DFT results

Formula  Symmetry  Theory  EFG V_zz (La) [×10²¹ V/m²]  EFG asymmetry (La)  La quadrupolar coupling magnitude [MHz]  Highest pure quadrupole resonance frequency of lanthanum [MHz]  EFG V_zz (Sb) [×10²¹ V/m²]  EFG asymmetry (Sb)
La1 Sb1 Se1  P4/nmm  r²SCAN+rVV10  0.89  0.00  4.46  0.955  -44.0  0.00